Calculated properties

| compound | symmetry | theory | root-mean-square Fermi velocity [10⁵ m/s] | plasma frequency along a [eV] | plasma frequency along b [eV] | plasma frequency along c [eV] |
|---|---|---|---|---|---|---|
| cubic VMn3Co4 | Im-3m, cubic | r²SCAN | 4.16 | 3.26 | 3.26 | 3.26 |
| YRu2 | P63/mmc | r²SCAN | 3.19 | 3.71 | 3.71 | 4.36 |
| cubic TaRu3 | Pm-3m, cubic | r²SCAN | 5.96 | 7.90 | 7.90 | 7.90 |
| tetragonal PaCo2Si2 | I4/mmm, tetragonal | r²SCAN | 3.43 | 2.89 | 2.89 | 3.76 |